| compound | space group | case | theory | remark | result |
|---|---|---|---|---|---|
| AgHoO2 | R-3m | - | SevenNet-0 (machine-learned potential) | not the ground state; without LO-TO splitting | highest zone-center phonon 483 cm⁻¹ |
| trigonal C₅Si₂TiW₂ | #156 | - | r²SCAN | - | lattice constant a 3.145 Å; lattice constant c 13.94 Å; density 7.394 g/cm³; mean distance to the nearest neighbour 1.946 Å |
| USiO4 | I41/amd | - | PBEsol+SOC | doubtful | density of states within about 0.4 eV of the Fermi level 0.795 states/eV per atom |
| cubic Ir₇Sn | #225 | - | PBEsol | - | shear modulus (Hill average) 183.0 GPa; Young's modulus (Hill average) 465.0 GPa; elastic constant C11 533.5 GPa; elastic constant C12 239.2 GPa; Poisson's ratio (Hill average) 0.270; longitudinal speed of sound in a polycrystal 5.287 km/s |
| ZrRhAs | P4/nmm | - | PBEsol | - | volume 19.5 Å³ per atom |
| orthorhombic O₂Se | #26 | under biaxial strain of +0.75% in the (100) plane | rev-vdW-DF2 | doubtful: it relaxed to a cell whose proportions differ from the given one's by over 8% | median energy of the optical transitions 6.245 eV; energy relative to the unstrained cell 0.003 meV/atom; mean in-plane stress, positive in tension 0.380 GPa |
| UIrSi | Pnma | +1.5% biaxial strain in the (001) plane | HSE06 | - | density of states within about 0.4 eV of the Fermi level 0.537 states/eV per atom; spin polarisation near the Fermi level -5.66 %; largest spin moment on one atom 1.824 μB |
| M-type GdTaO4 | C2/c | - | PBEsol | - | calculated band gap 3.45 eV |